DFT results

Crystal & Symmetry & System & Functional & Result & experimental value \\
\hline
Ti$_2$TaCr & #123 & - & MS1 & electronic DOS in a window of about ±0.2 eV centered on the Fermi energy 1.405 states/eV per atom; mean Fermi speed 3.076 10⁵ m/s & - \\
FePd (iron palladium) & #166 & - & LDA & total magnetic moment per atom 1.53 μB/atom & FePd (disordered fcc, Fm-3m): saturation moment per atom 1.5 μB (298 K, atomically disordered) \\
Pd6CuAuIn2 & P-1 & +1.6% biaxial strain in the (001) plane & HSEsol+SOC & electronic DOS in a window of about ±0.4 eV centered on the Fermi energy 0.291 states/eV per atom & - \\
TaNi$_6$Cd & #123 & -3% equibiaxial strain in (001) & r2SCAN & reflectivity at 589 nm 65.24 %; refractive index at 589 nm 2.649; k at 589 nm 4.144; refractive index at 193 nm 1.197; k at 193 nm 2.033 & - \\
YLuP & P4/nmm & - & PET-OMAD-S (machine-learned potential) & ΔE$_f$ -0.98 eV atom⁻¹ & - \\
Ba$_2$SrY$_3$Ag$_3$Sn$_3$ & #44 & +1% equibiaxial strain in (100) & HSE06 & calculated band gap E$_g$ 0.00 eV & - \\
ordered Na$_{0.5}$Li$_{0.5}$PbCl$_3$ & #146 & - & HSE06 & calculated band gap E$_g$ 4.80 eV & - \\
TiSnO$_4$ & #119 & - & r2SCAN & ΔE$_f$ -2.56 eV atom⁻¹ & - \\